{"formula": "RuFe2Pt", "sg": "No. 123", "case": "on the lattice of RuFe2Ni", "xc": "GGA-PBEsol", "net magnetic moment [μB per atom]": 1.42}
{"formula": "Ag3Co3Sn2", "sg": "Pm", "xc": "GGA-PBEsol", "net magnetic moment [μB per atom]": 0.41}
{"formula": "Cs2CuF6", "sg": "Fm-3m", "case": "-3% biaxial strain in the (001) plane", "xc": "PW91", "net magnetic moment [μB per atom]": 0.11}
{"formula": "IrNi2Cu2", "sg": "No. 139", "xc": "r²SCAN", "net magnetic moment [μB per atom]": 0.32}
{"formula": "Co2OSeI2", "sg": "No. 25", "xc": "rev-vdW-DF2", "net magnetic moment [μB per atom]": 0.29}
{"formula": "Na4MnSiF12", "sg": "No. 166", "xc": "optB86b-vdW", "net magnetic moment [μB per atom]": 0.17}
{"formula": "VPt2NiSi2", "sg": "Pmc21", "xc": "revTPSS", "net magnetic moment [μB per atom]": 0.31}
{"formula": "BiFePbO5", "sg": "C2/m", "xc": "PBE+U", "net magnetic moment [μB per atom]": 0.00}